Simulation summary

PBEsol, from the optical spectrum run on Sc17CO6N10 (C2/m, no. 12), wavelength: 555, thickness: 200 finished: plasma frequency ω_p of the free electrons = 3.89 eV
r²SCAN+rVV10 run on GaRhSe3 (R3m) finished: mass per unit volume = 6.24 g/cc, energy relative to competing phases = 24 meV atom⁻¹, E_coh = 3.98 eV atom⁻¹
r²SCAN+D4 run on Th2Te5 (C2/m, no. 12) finished: average volume per atom = 34.0 Å^3/atom
r2SCAN run on SrVO3 (C222_1, no. 20) finished: mass per unit volume = 5.18 g/cc, energy relative to competing phases = 56 meV atom⁻¹, E_coh = 5.98 eV atom⁻¹, electronic density of states at the Fermi level N(E_F) = 0.24 per eV per atom